DFT results

r²SCAN+rVV10 gives ZrHTeCl (space group R3m) a shortest Zr–H distance of 2.10 Å, a shortest Zr–Cl distance of 2.71 Å and a shortest H–Te distance of 2.88 Å.

r²SCAN+rVV10 predicts that monoclinic Cd2PbCs2Te4 (space group C2/m, no. 12) has a shortest Cd–Te distance of 2.76 Å, a shortest Pb–Te distance of 3.27 Å and a shortest Cs–Te distance of 3.86 Å.

r²SCAN gives tetragonal Cr2NdSi2 (space group I4/mmm, no. 139) a shortest Si–Si bond length of 2.44 Å, a shortest Cr–Si distance of 2.52 Å and a shortest Nd–Si distance of 3.13 Å.

r²SCAN predicts that orthorhombic Zn2NiMg2 (space group Ibam, no. 72) has a shortest Ni–Zn distance of 2.43 Å and a shortest Mg–Ni distance of 2.60 Å.